DFT results

Formula & Space group & Method & Remark & Enthalpy of mixing ΔH_mix from the Cm end members Ga3AlSeTe5 and Ga3AlSeS5 [meV/atom] \\
\hline
AlGa3S3SeTe2 & Cm, #8 & BEEF-vdW & doubtful: it includes the strain energy of another functional's geometry & 44.24 \\